HSE predicts that the point defect Se$_\text{O}$ (site 2 of 2) in bismuth orthophosphate (Cmcm) (6.25% Se-doped) has a calculated max. energy gap near E$_{F}$ of 4.462 eV and a calculated highest occupied to lowest unoccupied eigenvalue gap of 4.462 eV. In the lab, undoped BiPO4 (phase not stated) shows a band gap of 3.7 eV. DSH gives wolframite indium orthotantalate (P2/c) a calculated band-gap energy of 6.17 eV. HSE predicts that the (101) surface plane of Rh$_{4}$Ni (I4/mmm) (d$_{slab}$ = 7.9 Å) has an electronic DOS in a window of about ±0.2 eV centered on the Fermi energy of 1.068 states/eV per atom. GGA-PBEsol predicts that the (001) surface plane of In$_{2}$VO$_{5}$ (Cmcm) (d$_{slab}$ = 10.3 Å) has an E$_{surf}$ of 0.60 J m-2. HSE predicts that Ba$_{2}$AuAs (Fm$\bar{3}$m) has a lattice parameter a of 5.653 angstrom, a unit cell dimension b of 5.653 angstrom, a c of 7.994 angstrom, a density of 7.106 g cm⁻³, an avg. NN distance r$_{NN}$ of 3.462 angstrom and an average distance between As and its 8 nearest neighbours of 3.462 angstrom. HSE gives the (010) surface of HfNb11 (Cmmm) (20.9 Å film) an electronic DOS in a window of about ±0.2 eV centered on the Fermi energy of 1.099 states/eV per atom. r²SCAN+SOC predicts that the (010) surface plane of Sr$_{3}$Mg$_{2}$Au$_{3}$Sn (Amm2) (d$_{slab}$ = 20.2 Å) has an electronic DOS in a window of about ±0.2 eV centered on the Fermi energy of 0.569 states/eV per atom. HSE predicts that the (11$\bar{2}$0) surface plane of KScSe$_{2}$ (R$\bar{3}$m) (d$_{slab}$ = 5.9 Å) has a calculated band-gap energy of 2.23 eV. MS-PBEl gives the point defect Sb$_\text{Sn}^{0}$ in Mg$_{4}$SnSb (P4/mmm) (48 atoms/cell) (remark: doubtful) an electronic DOS in a window of about ±0.4 eV centered on the Fermi energy of 0.394 states/eV per atom. HSE gives the (110) surface plane of Mg$_{4}$RhNi (P4/mmm) (d$_{slab}$ = 4.4 Å) (remark: doubtful: it includes the strain energy of another functional's geometry) an E$_{surf}$ of 1.21 J m-2. WC predicts that the (100) surface plane of Ti$_{2}$PtSi$_{2}$ (P4/mbm) (d$_{slab}$ = 9.3 Å) has a work function Φ of 3.73 eV. r²SCAN predicts that the point defect Cl$_\text{N}$ in CaRhN (P4/mmm) (site fraction 1/8) has a lattice parameter a of 3.641 angstrom, a c of 3.809 angstrom, an average bond length at the dopant site (2 nearest neighbors) of 2.233 angstrom and a relative change in mean atomic volume of 4.665 %. HISS+SOC predicts that a film with its surfaces parallel to the (001) planes of Sc$_{3}$Ga$_{2}$N$_{5}$ (film thickness ~8 Å, {110}-oriented with respect to the parent cubic axes, As in place of the outermost N) (remark: doubtful: this k-mesh is coarse for a metal) has a work function Φ of 4.49 eV. SOGGA gives the point defect B$_\text{Si}$ in cadmium silicon diarsenide (P$\bar{4}$m2) (site fraction 1/8) an electronic DOS in a window of about ±0.4 eV centered on the Fermi energy of 0.244 states/eV per atom. r²SCAN predicts that TaSi6C7 (R3m) has a lattice parameter a of 3.116 angstrom and a c of 54.40 angstrom. GGA-PBEsol gives Cd substituting for Li in LiTbCu2P2 (C2/m) (1 in 4) a substitutional energy of 2.17 eV.